When AgAuYIn in No. 216 is calculated with DFT (PBEsol), the ΔHf is -0.6 eV/atom. When V6PtCd in Pm-3 is calculated with r²SCAN+D3(BJ), the ΔHf is -0.1 eV/atom. We ran DFT (PBEsol) on Cu2ZnICl3 in Cm and found that its ΔHf is -0.7 eV/atom. When NaKPH in No. 156 is calculated with DFT-LDA (remark: doubtful: it includes the strain energy of another functional's geometry), the ΔHf is -0.4 eV/atom. When LiBaSb in P-6m2 is calculated with r2SCAN meta-GGA, the ΔHf is -1.1 eV/atom. We ran DFT-LDA on Al3Co2Mg in No. 123 and found that its ΔHf is -0.4 eV/atom. We ran RPA@r²SCAN on Ga2ScN3 in No. 44 and found that its ΔHf is -0.9 eV/atom. We ran AM05 on Cu4Cd in No. 87 and found that its ΔHf is 0.1 eV/atom. When AuCs2H in No. 166 is calculated with DFT (PBEsol), the ΔHf is -0.2 eV/atom. We ran DFT-LDA on PbHfSr4O8 in No. 10 (remark: doubtful: it includes the strain energy of another functional's geometry) and found that its ΔHf is -2.9 eV/atom. We ran r2SCAN meta-GGA on In2SbAs in No. 122 and found that its ΔHf is -0.3 eV/atom. When Cd2Pt3 in No. 164 is calculated with MS0, the ΔHf is -0.1 eV/atom. We ran PET-MAD-S 1.6 (machine-learned potential) on Ru2MoNb3 in No. 65 and found that its ΔHf is -0.3 eV/atom. We ran HSE06 hybrid DFT on Sc3Pt2Zn in P4/mmm and found that its ΔHf is -1.1 eV/atom. When WZr4HfN6 in No. 156 is calculated with DFT-LDA, the ΔHf is -1.8 eV/atom. When Bi4TeSe5 in Cm is calculated with HSE06+D3(BJ), the ΔHf is -0.4 eV/atom. When La3Tl3S3Te2Se in Cm is calculated with HSE06 hybrid DFT, the ΔHf is -1.6 eV/atom. We ran rVV10 on NiO2F2 in No. 2 and found that its ΔHf is -1.1 eV/atom. We ran MACE-MPA-0 (machine-learned potential) on Co4Mn in No. 87 and found that its ΔHf is 0.0 eV/atom. When TaYAs in No. 139 is calculated with DFT (PBEsol), the ΔHf is -0.9 eV/atom. We ran optB86b-vdW on V3Ta2HfN6 in No. 187 and found that its ΔHf is -1.3 eV/atom. We ran PET-MAD-S 1.6+D3(BJ) (machine-learned potential) on KGaSn in P63/mmc and found that its ΔHf is -0.3 eV/atom. We ran HSE06 hybrid DFT on BaAuIn2Si in I4mm and found that its ΔHf is -0.5 eV/atom. When MoIr2Zn in P4/mmm is calculated with rMS-RPBEl, the ΔHf is -0.3 eV/atom. We ran BEEF-vdW on SnAg4Au in No. 12 and found that its ΔHf is 0.0 eV/atom. We ran DFT-LDA on AlNiPdHf in No. 216 and found that its ΔHf is -0.7 eV/atom. We ran DFT-LDA on Cu3P in P6322 and found that its ΔHf is 0.1 eV/atom. When Cu3P (P63cm) is measured, the formation enthalpy is -32 kcal/mol. We ran r2SCAN meta-GGA on Al5Ni4Cu in No. 123 and found that its ΔHf is -0.6 eV/atom. When Sr3BN3 in No. 123 is calculated with WC, the ΔHf is -1.0 eV/atom. We ran optPBE-vdW on CuCrSi2Te6 in No. 146 (remark: doubtful: it includes the strain energy of another functional's geometry) and found that its ΔHf is 0.0 eV/atom. We ran OFR2 on LaZnSi in Pmmm (remark: doubtful: it includes the strain energy of another functional's geometry) and found that its ΔHf is -0.7 eV/atom. We ran DFT (PBEsol) on SnCuRhZr in No. 216 and found that its ΔHf is -0.6 eV/atom.